Calculated properties

AlBAs2 (P-4m2, tetragonal) by GGA-PBEsol (remark: doubtful) => average nearest-neighbor distance at the 4-coordinate Al site 2.406 Å